WB4 [No. 194], (10-10) facet
functional: r2SCAN
work function: 5.37 eV

B2 HfRu [No. 221], (100) facet
functional: PBE
work function: 3.41 eV

Lu2In [No. 194], (11-20) facet
functional: PBE
work function: 3.64 eV

BaAg [No. 62], (001) facet
functional: r2SCAN
work function: 2.30 eV

Ti4As5 [P-3m1], (0001) surface
functional: r2SCAN
work function: 5.46 eV

AuMo6S8 [R-3], (3-2-12) surface
functional: r2SCAN
work function: 5.45 eV

CaPtBi [No. 216], (110) facet
functional: r2SCAN+rVV10
work function: 3.63 eV

BaZr2S4 [No. 139], (001) facet
functional: r2SCAN+rVV10
work function: 3.28 eV